{"formula": "NaCaPt₆Ag₂B₂ (0001) surface", "sg": "P6/mmm, no. 191", "xc": "r2SCAN meta-GGA", "electron work function [eV]": 3.64}
{"formula": "A15 V3Pt", "sg": "Pm-3n", "case": "(210) surface", "xc": "r2SCAN meta-GGA", "electron work function [eV]": 4.30}
{"formula": "Cu₆PtO₈ (copper platinum oxide)", "sg": "Immm, no. 71", "case": "(100) surface plane", "xc": "r2SCAN meta-GGA", "electron work function [eV]": 5.94}
{"formula": "Zr₂Pt₂N (zirconium platinum nitride)", "sg": "P3̄m1, no. 164", "case": "(011̄3) surface plane", "xc": "r2SCAN meta-GGA", "electron work function [eV]": 3.78}
{"formula": "RhTc₂O₆ (rhodium technetium oxide)", "sg": "P3̄1m, no. 162", "case": "(101̄1) surface plane", "xc": "r2SCAN meta-GGA", "electron work function [eV]": 5.56}
{"formula": "Zr₂N (zirconium nitride)", "sg": "I4₁/amd, no. 141", "case": "(001) surface plane", "xc": "r2SCAN+rVV10", "electron work function [eV]": 3.34}
{"formula": "Fe-Co compound Fe₂Co", "sg": "I4/mmm, no. 139", "case": "(116) surface plane", "xc": "r2SCAN meta-GGA", "electron work function [eV]": 4.13}
{"formula": "iron distannide (FeSn₂)", "sg": "I4/mcm, no. 140", "case": "(112) surface plane", "xc": "r2SCAN meta-GGA", "electron work function [eV]": 4.22}
{"formula": "Nb₃S₄ (niobium sulfide)", "sg": "P6₃/m, no. 176", "case": "(112̄0) surface plane", "xc": "r2SCAN+rVV10", "electron work function [eV]": 4.75}
{"formula": "YTaN2", "sg": "Pnma", "case": "(010) surface", "xc": "r2SCAN meta-GGA", "electron work function [eV]": 3.48}
{"formula": "Mn-Fe-Ga compound MnFe₃Ga", "sg": "P2₁/m, no. 11", "case": "(111̄) surface plane", "xc": "r2SCAN meta-GGA", "electron work function [eV]": 3.82}
{"formula": "FeSi-type PdAl (210) surface", "xc": "r2SCAN meta-GGA", "electron work function [eV]": 4.50}
{"formula": "Hf4N", "sg": "P-3m1", "case": "(01-12) surface", "xc": "r2SCAN meta-GGA", "electron work function [eV]": 3.86}
{"formula": "Rh5Bi8", "sg": "P-1", "case": "(111) surface", "xc": "r2SCAN+rVV10", "electron work function [eV]": 4.09}
{"formula": "LaTa₂O₆ (lanthanum tantalum oxide)", "sg": "C2/m, no. 12", "case": "(201̄) surface plane", "xc": "r2SCAN+rVV10", "electron work function [eV]": 4.05}
{"formula": "Ti-Fe-Zn compound Ti₂Fe₃Zn", "sg": "P3̄m1, no. 164", "case": "(112̄0) surface plane", "xc": "r2SCAN meta-GGA", "electron work function [eV]": 4.46}
{"formula": "NbW₂B (niobium tungsten boride)", "sg": "Cmcm, no. 63", "case": "(150) surface plane", "xc": "r2SCAN meta-GGA", "electron work function [eV]": 4.52}
{"formula": "Nb4CoGa", "sg": "P4/mcc", "case": "(102) surface, no spin", "xc": "r2SCAN meta-GGA", "electron work function [eV]": 3.88}
{"formula": "Zr-Ir compound Zr₂Ir", "sg": "I4/mcm, no. 140", "case": "(112) surface plane", "xc": "r2SCAN meta-GGA", "electron work function [eV]": 3.80}
{"formula": "Ti₂TaC₂N (101̄0) surface", "sg": "P6₃/mmc, no. 194", "xc": "r2SCAN meta-GGA", "electron work function [eV]": 3.83}
{"formula": "Ba-La-Ga compound BaLa₃Ga₄", "sg": "Pmmn, no. 59", "case": "(001) surface plane", "xc": "r2SCAN meta-GGA", "electron work function [eV]": 2.01}
{"formula": "zirconium sesquioxide (Zr₂O₃)", "sg": "P4̄m2, no. 115", "case": "(100) surface plane", "xc": "r2SCAN meta-GGA", "electron work function [eV]": 3.07}
{"formula": "TiBeSi (titanium beryllium silicide)", "sg": "Pnma, no. 62", "case": "(112) surface plane", "xc": "r2SCAN meta-GGA", "electron work function [eV]": 4.47}
{"formula": "Ba₂ScSbO₃ (001) surface", "sg": "P4/nmm, no. 129", "xc": "r2SCAN+rVV10", "electron work function [eV]": 1.01}
{"formula": "MnGe", "sg": "P63/mmc", "case": "(20-23) surface", "xc": "r2SCAN meta-GGA", "electron work function [eV]": 4.55}
{"formula": "Cu₁₅O₈ (copper oxide)", "sg": "R3̄m, no. 166", "case": "(101̄1) surface plane", "xc": "r2SCAN meta-GGA", "electron work function [eV]": 4.82}
{"formula": "MoSi2-type Au₂Al (110) surface", "xc": "DFT (PBEsol)", "electron work function [eV]": 4.83}
{"formula": "CsTiTa₂S₆ (cesium titanium tantalum sulfide)", "sg": "P6̄2m, no. 189", "case": "(0001) surface plane", "xc": "r2SCAN meta-GGA", "electron work function [eV]": 1.81}
{"formula": "nickel digermanide (NiGe₂)", "sg": "Cmce, no. 64", "case": "(210) surface plane, nonmagnetic calculation", "xc": "r2SCAN meta-GGA", "electron work function [eV]": 4.64}
{"formula": "La5Ge3", "sg": "P63/mcm", "case": "(10-12) surface", "xc": "r2SCAN meta-GGA", "electron work function [eV]": 2.92}
{"formula": "Ti₂VCN₂ (001) surface", "sg": "I4/mmm, no. 139", "xc": "r2SCAN meta-GGA", "electron work function [eV]": 2.97}
{"formula": "Dy-Co-In compound DyCo₂In", "sg": "Pmma, no. 51", "case": "(001) surface plane", "xc": "r2SCAN meta-GGA", "electron work function [eV]": 4.03}